[DFT (PBEsol)] GaAlIn₂Sb₂As₂ [Fmm2]: crystallographic density D_x = 5.261 g/cm3, nearest-neighbor distance averaged over all atoms = 2.578 Å, cell parameter a = 8.575 Å, unit cell dimension b = 8.654 Å, c-axis lattice parameter = 12.24 Å, average distance from the Sb site to its 4 nearest neighbors = 2.708 Å